Computed values

Compound	Space group	Theory	Remark	Bulk modulus [GPa]
AlB3P4	No. 215	PBEsol	-	136
PdPt3S3Te	No. 6	PBEsol	-	121
Al2GaB3N3As3	No. 189	PBE+D3(BJ)	-	79
K8Ag2Au2BiSb3	No. 8	PET-OMat-S+D3(BJ) (machine-learned potential)	-	19
TeSe5	No. 5	PET-MAD-S 1.6 (machine-learned potential)	-	10
NaLiAg8Cl10	P-1	GFN1-xTB (tight binding)	doubtful: it relaxed to a cell whose proportions differ from the given one's by over 8%	48
Co4CuSi7	P-43m	MACE-MPA-0 (machine-learned potential)	-	173
NaLaO2	I41/amd	RPBE	-	78
Ga3AlIn2Sb6	No. 8	MACE-MPA-0 (machine-learned potential)	-	38
MgZnHg2Te4	No. 82	SevenNet-l3i5 (machine-learned potential)	-	36
In3Al3Sb2PAs3	P31m	PBE	-	53
Cd2InSbS4Br2	Cm	PET-MAD-S 1.6 (machine-learned potential)	-	28
ZrSnGeSiO8	No. 2	PBEsol	-	218
Zn6Te2S3Se	No. 25	PET-OMAD-S (machine-learned potential)	-	63
Ba2TaSnO6	No. 123	MACE-MPA-0 (machine-learned potential)	-	99
PtCuAl3	No. 156	EAM (force field)	doubtful: it relaxed to a cell whose proportions differ from the given one's by over 8%	87
Hf2Sn2Se3S5	No. 8	MACE-MPA-0+D3(BJ) (machine-learned potential)	-	36
ordered Mg0.25Zn0.75Cl2	No. 1	SevenNet-l3i5 (machine-learned potential)	-	5
Zr10CuAuSn6	No. 162	PET-OMat-S (machine-learned potential)	-	107
Bi2Sb2S3Te3	No. 8	PET-OMAD-S+D3(BJ) (machine-learned potential)	-	40
ordered Ge0.5Si0.5P	No. 8	MACE-MPA-0+D3(BJ) (machine-learned potential)	-	44
CuPt-ordered InGaSb2	R3m	PBE	-	39
LaEuP2O8	I-4m2	PET-OMat-S (machine-learned potential)	-	104
Pt2Ge	No. 139	PBE	-	177